DFT results

We ran r2SCAN+rVV10 + SOC on Bi on W's site in free-standing monolayer 2H-WS2 (remark: such values missed their lab check) and found that its (+/0) charge transition level above the VBM is -0.11 eV, its (+/0) charge transition level below the CBM is 1.82 eV, its (+1/0) transition level referenced to vacuum is -5.84 eV, its (0/-) charge transition level above the VBM is 0.79 eV, its (0/-) charge transition level below the CBM is 0.92 eV and its (0/-1) transition level referenced to vacuum is -4.93 eV.

We ran r2SCAN+rVV10 with HSE06 band edges on Mo$_\text{i}$ in ordered In$_{0.75}$Al$_{0.25}$As [P$\bar{4}$3m, cubic] (alloy with an ordered atomic arrangement) (remark: a lower state may be missing; spin-orbit coupling matters here, and is left out; less sure for a partly filled d or f shell; a charge may not be stable; an unsure finite-size correction) and found that its (3+/2+) charge transition level above the VBM is 0.18 eV and its (3+/2+) charge transition level below the CBM is 0.86 eV.

When Sb$_\text{Zr}$ in zirconium dioxide [P4$_{2}$/nmc, tetragonal] is calculated with G0W0 from r2SCAN + r2SCAN relaxation energies (remark: the host's gap may be too narrow; not converged with the cell's size; not checked against measurements), the (+/-) charge transition level above the VBM is 3.63 eV.

We ran DD-r2SCAN on Zn$_\text{Si}$ in alpha-quartz silica [P3$_{2}$21, trigonal] (spin-polarized, total moment 1 μB at charge state -1 and 0 μB at charge state -2) and found that its (-/2-) charge transition level above the VBM is 5.02 eV and its (-/2-) charge transition level below the CBM is 5.56 eV.